DFT results

PBEsol ΔSCF on r2SCAN+rVV10 geometries predicts that a Sn atom (in C4H12N2Sn; bonded to 2 N, and to N of the surface) of reacted Sn(NMe2)4 (split into C4H12N2Sn (on Al and N), C2H6N (on Al and N) and C2H6N (on Al)) on bare AlN(10-10) (coverage 0.59 per nm²) (remark: its lab check passed, but had no case like this; its calibration, in a metal, may not carry over; other products may be lower) has an E$_{B}$(Sn 3d5/2) (adsorbate-free surface E$_{vac}$ = 0, calibrated to one experimental line) of 490.07 eV.